{"formula": "bare Mo(110)", "case": "ordered monolayer of the alkyne C8H6 (R-C≡CH → RCC* + ½ H2, R = phenyl), 4.77 molecules per nm², 2 per cell", "xc": "BEEF-vdW on rev-vdW-DF2 geometries", "remark": "this kind of calculation missed its lab check; such changes were mostly too negative", "work function shift ΔΦ on coating [eV]": -0.61}
{"formula": "bare Cu(111)", "case": "ordered monolayer of the thiol C4H10S (R-SH → RS* + ½ H2, R = butyl), 3.64 molecules per nm², 1 per cell", "xc": "rev-vdW-DF2", "remark": "this kind of calculation missed its lab check; without the metal adatoms that real thiolates bind; such changes were mostly too negative", "work function shift ΔΦ on coating [eV]": -1.01}
{"formula": "bare Ru(0001) surface", "case": "ordered monolayer of the phosphonic acid C4H11O3P (R-PO(OH)2 → RPO3H* + ½ H2, R = butyl), Γ = 3.17 molecules nm⁻², 1/cell", "xc": "rev-vdW-DF2", "remark": "this kind of calculation missed its lab check; such changes were mostly too negative", "work function shift ΔΦ on coating [eV]": -2.14}
{"formula": "pristine α-Al₂O₃(0001)", "case": "ordered monolayer of the amine C10H6F17N (R-NH2 → RNH2*, R = 1H,1H,2H,2H-perfluorodecyl), Γ = 3.41 molecules nm⁻², 2/cell", "xc": "rev-vdW-DF2", "remark": "this kind of calculation missed its lab check; such changes were mostly too negative", "work function shift ΔΦ on coating (vacuum-level step, excluding band bending) [eV]": -1.09}
{"formula": "pristine anatase TiO₂(101)", "case": "ordered monolayer of the phosphonic acid C12H11O3P (R-PO(OH)2 → RPO3H* + H*, R = biphenyl-4-yl, H* on a surface anion), Γ = 3.45 molecules nm⁻², 2/cell", "xc": "BEEF-vdW on rev-vdW-DF2 geometries", "remark": "this kind of calculation missed its lab check; such changes were mostly too negative", "work function shift ΔΦ on coating (vacuum-level step, excluding band bending) [eV]": -1.54}
{"formula": "clean monoclinic HfO₂(001)", "case": "ordered monolayer of the phosphonic acid C8H19O3P (R-PO(OH)2 → RPO3H* + H*, R = octyl, H* on a surface anion), Γ = 2.53 molecules nm⁻², 2/cell", "xc": "rev-vdW-DF2", "remark": "this kind of calculation missed its lab check; such changes were mostly too negative; protons moved, so the layer isn't quite the equation's product; includes a rearrangement of the surface", "work function shift ΔΦ on coating (vacuum-level step, excluding band bending) [eV]": -2.09}
{"formula": "bare W(110) surface", "case": "ordered monolayer of the phosphonic acid C6H7O3P (R-PO(OH)2 → RPO3* + H2, R = phenyl), Γ = 4.04 molecules nm⁻², 2/cell", "xc": "optB88-vdW on rev-vdW-DF2 geometries", "remark": "this kind of calculation missed its lab check; such changes were mostly too negative; noisy by about 0.05 eV", "work function shift ΔΦ on coating [eV]": -1.76}
{"formula": "Si(111), with one H on each top Si atom", "case": "ordered monolayer of the alkene C6H12 (Si-H* + R-CH=CH2 → Si-CH2CH2R*, R = butyl), 5.21 molecules per nm², 2 per cell", "xc": "rev-vdW-DF2", "remark": "this kind of calculation missed its lab check; such changes were mostly too negative", "work function shift ΔΦ on coating (vacuum-level step, excluding band bending) [eV]": -0.90}
{"formula": "bare (111) surface of Cu₂O", "case": "ordered monolayer of C6H6O (R-OH → RO* + H*, R = phenyl, H* on a surface anion), Γ = 4.84 molecules nm⁻², 3/cell", "xc": "r2SCAN+rVV10 on rev-vdW-DF2 geometries", "remark": "this kind of calculation missed its lab check; such changes were mostly too negative; a non-stoichiometric surface may be more stable; not every molecule is bonded to the surface; protons moved, so the layer isn't quite the equation's product; includes a rearrangement of the surface", "work function shift ΔΦ on coating (vacuum-level step, excluding band bending) [eV]": -0.36}